Computed values

[HSE06 on r2SCAN geometries] InGaZnO₄ in a low-density amorphous state at 5.24 g/cm³, O atom (bonded to 1 In and 2 Zn; 3.01 Å from the defect) at an O vacancy (charge +2; the missing O was bonded to 2 Ga and 1 Zn; nearest metals Ga at 1.8 Å, Ga at 2.0 Å, Zn at 2.3 Å, Zn at 3.0 Å and Zn at 3.7 Å) (remark: such values missed their lab check; a learned potential made the glass; includes a lasting rearrangement of the glass): ¹⁷O quadrupolar coupling constant C_Q = 3.97 MHz